Computed values

[r2SCAN ΔSCF on r2SCAN+rVV10 geometries] amorphous HfO2 with 6.7 OH per nm², I atom (bonded to Ti, and to Hf of the surface) of intact adsorbed TiI4, coverage 0.84 per nm² (remark: not checked against measurements; one small patch, and a learned potential made the glass): core-level I 3d5/2 binding-energy shift (relative to I bonded to Ti in gaseous titanium tetraiodide) = -2.71 eV, initial-state part of the I 3d5/2 shift (relative to I bonded to Ti in gaseous titanium tetraiodide) = -1.72 eV, final-state (screening) part of the I 3d5/2 shift (relative to I bonded to Ti in gaseous titanium tetraiodide) = -0.99 eV